optB88-vdW//rev-vdW-DF2 gives the decomposition of surface-bound HCOOH to surface-bound HCOO and H on Ir(111) with 2.9 coadsorbed PF₃ per nm² (slab cell with a surface area of 1.03 nm²) (remark: the same calculation in rev-vdW-DF2 missed its lab check on clean surfaces' barriers; any barrier to entering the layer is left out) an energy of the transition state relative to the gas-phase reactant of -0.42 eV. rev-vdW-DF2 gives the reaction Rh(acac)(cod)* → Rh(acac)* + cod* on Rh(111) precovered with 7.6 O per nm² (1.57 nm² cell, acac: acetylacetonate, cod: 1,5-cyclooctadiene) (remark: this method missed its lab check on clean surfaces' barriers; the layer has a lower arrangement that the search missed; the layer rearranges into a higher form than its reference, and a lower one may exist; the search may have missed a lower arrangement of the layer; only an estimate, as no saddle converged) an energy of the transition state relative to the gas-phase reactant of -0.33 eV. rev-vdW-DF2 predicts that dmbd release from adsorbed Ru(dmbd)(CO)₃, Ru(dmbd)(CO)₃* → Ru(CO)₃* + dmbd*, on Ru(0001) at a NH precoverage of 7.5 nm⁻² (1.59 nm² cell, dmbd: 2,3-dimethylbutadiene) (remark: this method missed its lab check on clean surfaces' barriers; the layer has a lower arrangement that the search missed; a lower path may have been missed; only an estimate, as no saddle converged) has an energy of the transition state relative to the gas-phase reactant of -1.68 eV. RPBE//rev-vdW-DF2 gives the SiH(CH₃)₃* → SiH(CH₃)₂* + CH₃* elementary step on molybdenum (110) with 2.3 acac ligands per square nanometre (1.75 nm² cell, acac: acetylacetonate) (remark: the layer has a lower arrangement that the search missed; only an estimate, as no saddle converged; further bonds break past the saddle) an energy of the transition state relative to the gas-phase reactant of 2.63 eV. optB88-vdW//rev-vdW-DF2 gives O loss from WOCl₄* to give WCl₄* and O* on the Si-terminated (112) facet of tetragonal-phase WSi₂ already carrying 6.4 Cl adatoms per nm² (slab cell with a surface area of 1.24 nm²) (remark: the same calculation in rev-vdW-DF2 missed its lab check on clean surfaces' barriers; the layer has a lower arrangement that the search missed; the saddle has no imaginary mode on a rigid slab; the surface itself rearranges; the layer rearranges into a higher form than its reference, and a lower one may exist; may include a further rebuilding of the surface; DFT didn't follow the whole path; the saddle is mainly another motion than the bond's breaking) an energy of the transition state relative to the gas-phase reactant of 0.86 eV.